Calculations on Ba2ZrTiO6 (P4/mmm) (+1% uniaxial strain along [110]) with PET-MAD-S 1.6 (machine-learned potential) yield a total energy per atom referenced to zero strain of 1.114 meV/atom and a uniaxial stress (tension positive) of 2.535 GPa.
With PBEsol, we obtain for TaNb3As2P2 (Cm, No. 8) (+1% isotropic strain within the (001) plane) a total energy per atom referenced to zero strain of 2.804 meV/atom and a mean in-plane stress (negative in compression) of 2.852 GPa.
Calculations on AuCuSn2 (P-3m1, No. 164) (+3% uniaxial deformation along [0001]) with PET-OMAD-S (machine-learned potential) yield a total energy per atom referenced to zero strain of 5.910 meV/atom and a uniaxial stress (tension positive) of 2.962 GPa.
With MACE-MPA-0 (machine-learned potential), we obtain for theta-CuGa2 (-2.25% isotropic strain within the (001) plane) a total energy per atom referenced to zero strain of 5.544 meV/atom and a mean in-plane stress (negative in compression) of -2.602 GPa.
With PET-OMat-S (machine-learned potential), we obtain for Cu5NiSn2 (Pmm2, No. 25) (+2.4% uniaxial deformation along [001]) a total energy per atom referenced to zero strain of 1.487 meV/atom and a uniaxial stress (tension positive) of 1.377 GPa.
Calculations on BaCaVO4 (I4mm, No. 107) (under biaxial strain of +3% in the (100) plane, other dimensions fixed) with PBEsol (remark: doubtful) yield a total energy per atom referenced to zero strain of 15.42 meV/atom.
Calculations on InAlN2 (P3m1, No. 156) (-0.75% uniaxial deformation along [0001]) with CHGNet 0.3.0+D3(BJ) (machine-learned potential) yield a total energy per atom referenced to zero strain of 0.435 meV/atom and a uniaxial stress (tension positive) of -1.476 GPa.
With PBE, we obtain for SnSi3O8 (Cmmm) (+2% biaxial strain in the (001) plane, other dimensions held) (remark: doubtful) a total energy per atom referenced to zero strain of 9.556 meV/atom.